Task: estimate the DFT-PBEsol result for a neutral Bi monovacancy (VBi) in CaY4AgAlBi (space group Fmmm) (bismuth-rich environment).
Answer: energy of formation 3.7 eV

Task: estimate the r2SCAN+rVV10 result for a neutral W monovacancy (VW) in CsWS3 (space group Immm) (tungsten-rich environment).
Answer: energy of formation 2.8 eV

Q: What does DFT-r2SCAN give for a neutral Hf monovacancy (VHf) in Hf3Pt12In (space group P4/mmm) (hafnium-rich environment)?
A: The energy of formation is 4.9 eV.

Task: estimate the DFT-r2SCAN result for a neutral Si monovacancy (VSi) in Ac2Si2S7 (space group P-1) (silicon-rich environment).
Answer: energy of formation 3.0 eV